DFT results

Calculations on In2SnSe4 in P-42m, no. 111 with r²SCAN+rVV10 shifted to the HSE06 gap yield a refractive index at long wavelengths of 2.81, an electronic permittivity of 7.89, a refractive index at 589 nm of 3.56, a birefringence at long wavelengths of 0.194, a birefringence at 589 nm of 1.352 and an onset of direct absorption at 1 per μm of 1.54 eV. Calculations on Ni5PtTe12 in C2/m, no. 12 with r²SCAN+rVV10 yield a nearest neighbours (Ni–Te) of 2.56 Å and a nearest neighbours (Pt–Te) of 2.67 Å. Calculations on Ta12MoO33 in C2, no. 5 with r2SCAN yield a nearest neighbours (Mo–O) of 1.76 Å and a nearest neighbours (Ta–O) of 1.79 Å. With r2SCAN, we obtain for BaSrBr2F2 in P4mm, no. 99 an electron mass (in the ab plane) of 0.44 m_e and an electron mass (along c) of 1.2 m_e. With r2SCAN, we obtain for LaNiRhSbAs in P4/nmm, no. 129 a states at Fermi level with spin-orbit coupling of 0.33 per eV per atom. With r2SCAN, we obtain for m-lanthanum niobate a mean Bader basin volume (La) of 17.6 Å³, a mean Bader basin volume (Nb) of 10.0 Å³ and a mean Bader basin volume (O) of 14.1 Å³. With r2SCAN, we obtain for Y5IrS4 in I4/mmm a shear modulus of 49.8 GPa, a Young's modulus of 127 GPa, a Poisson ratio of 0.27, a density of 5.82 g/cm³, a hydrostatic bulk modulus of 91.7 GPa and a universal anisotropy index of 0.86. Calculations on Sr3CuGe2 in Pnma with r2SCAN yield a volume of 29.0 Å³/atom. Calculations on Fe4Co8Ga3Ge in R-3m, no. 166 with r2SCAN yield an electrons per atom (filled shells, Ga 4p) of 2.8, a band centre from the Fermi level (filled shells, Ga 4p) of -4.05 eV, an electrons per atom (filled shells, Ge 4s) of 1.4, a band centre from the Fermi level (filled shells, Ge 4s) of -10.20 eV, an electrons per atom (filled shells, Ge 4p) of 3.3 and a band centre from the Fermi level (filled shells, Ge 4p) of -4.79 eV. With r2SCAN, we obtain for WPd2Pt in P4mm a colour CIELAB (L*) of 83, a colour CIELAB (a*) of 0.00, a colour CIELAB (b*) of -2 and a colour CIELAB (C*) of 2. Calculations on Ca2Ru7O18 in P-1, no. 2 with r2SCAN yield a mean Bader charge (Ca) of 1.68 e, a mean Bader charge (Ru) of 2.01 e and a mean Bader charge (O) of -0.97 e. Calculations on NiZnAl4 in I41/amd, no. 141 with r2SCAN yield a states at the Fermi level per eV per atom of its element (Ni 3d) of 0.21, a states at the Fermi level per eV per atom of its element (Zn 3d) of 0.010 and a states at the Fermi level per eV per atom of its element (Al 3p) of 0.30.